Simulation summary

LDA run on TaRe (Cmmm), neutral Ta vacancy, 32-atom cell, Re-rich finished: formation energy E_f = 3.06 eV
PBE run on HgSnCO (R3m, no. 160), neutral Vac(Hg), supercell size: 64 atoms, reference: pure elements finished: formation energy E_f = 2.12 eV
WC run on Ge₂Si (I-4m2, no. 119), neutral Vac(Ge) (next to 4 Si), 30-atom supercell, Si-rich conditions (remark: doubtful: it includes the strain energy of another functional's geometry) finished: formation energy E_f = 3.56 eV
optB86b-vdW run on Li₃Al₂GaO₆ (C2/m, no. 12), neutral Vac(O) (site 2 of 2), supercell size: 48 atoms, reference: pure elements (remark: doubtful: it includes the strain energy of another functional's geometry) finished: formation energy E_f = 6.25 eV
r²SCAN run on TaMo₂Cu₂Al₆ (Cm, no. 8), neutral Cu(Al) (next to 5 Al, 3 Cu, 2 Mo and 2 Ta), supercell size: 33 atoms, reference: pure elements (remark: doubtful: it includes the strain energy of another functional's geometry) finished: formation energy E_f = 1.16 eV
PET-OMat-S (machine-learned potential) run on NaMgAs (P4/nmm), neutral As interstitial, under -2.4% of biaxial strain in the (001) plane, 24-atom cell, from the pure elements finished: formation energy E_f = 1.93 eV
PBEsol run on ScRuB (P31m), neutral B vacancy (9-fold site), 27-atom cell, from the pure elements finished: formation energy E_f = 0.86 eV
PBE run on GeSiO4 (C2221), neutral O vacancy (site 1 of 2), 24-atom cell, from the pure elements finished: formation energy E_f = 3.86 eV